Simulation summary

* Al4As3P (space group P-43m, #215): RPBE electron band mass 0.31 mₑ
* Sc2MnS3 (space group Immm, #71): DFT (PBEsol) (remark: not the ground state) E_f -1.49 eV atom⁻¹
* Cd3ZnTe3Se (space group R3m, #160): DFT (PBEsol) aggregate compressional wave velocity VP 3.416 km/s, polycrystalline shear wave velocity 1.605 km/s, Debye characteristic temperature from elastic data 170.5 K
* MgCd3Zn4O8 (space group P3m1, #156): MACE-MPA-0+D3(BJ) (machine-learned potential) C44 21.46 GPa, highest Γ-point phonon frequency of the simulation cell 551.3 1/cm, ΔH_mix relative to CdZnO2 (P3m1) and MgZnO2 (P3m1) 0.146 meV/atom, VRH Poisson's ratio 0.390, aggregate compressional wave velocity VP 5.080 km/s, polycrystalline shear wave velocity 2.161 km/s
* CoV2O4 spinel, neutral oxygen monovacancy, 28-atom host supercell: DFT (PBEsol) (remark: doubtful) mean outward displacement of first-shell atoms from the defect site -0.284 Å, largest atomic shift in the host crystal 0.766 Å
* TiRuNiAl (space group P4mm, #99): DFT (PBEsol) (remark: doubtful: it includes the strain energy of another functional's geometry) E_f -0.66 eV atom⁻¹
* MgHg2 (110) surface (space group I4/mmm, #139), 5.5 Å slab: PET-OMat-S (machine-learned potential) surface energy 0.30 J/m²
* B4N3P (space group Cm, #8): LAK density of states within about 0.4 eV of the Fermi energy 0.148 states/eV per atom
* Rb2PdC2 (11-20) surface (space group P-3m1, #164), 10.9 Å slab: DFT-LDA ionization potential (IP) 2.67 eV
* Hf2SnS6, two-dimensional crystal: HSE06@PBE calculated largest gap near EF 2.053 eV, calculated occupied-unoccupied gap 2.053 eV
* HfTiN (space group Pmn21): AM05 (remark: doubtful: it includes the strain energy of another functional's geometry) E_f -1.45 eV atom⁻¹
* germanium diselenide (110) surface (space group I-42d, #122), 8.6 Å slab: DFT (PBE) electron affinity χ 4.62 eV